According to r²SCAN, trigonal Ba3Bi2InO9 (space group P-3m1) has a reflectivity at 450 nm of 13 %, a reflectivity at 550 nm of 12 %, a reflectivity at 633 nm of 10 % and a reflectivity at 650 nm of 10 %. At the r²SCAN level, monoclinic PtAu2Ga2Sn2 (space group C2/m) shows a reflectivity at 450 nm of 65 %, a reflectivity at 550 nm of 65 %, a reflectivity at 633 nm of 68 % and a reflectivity at 650 nm of 69 %.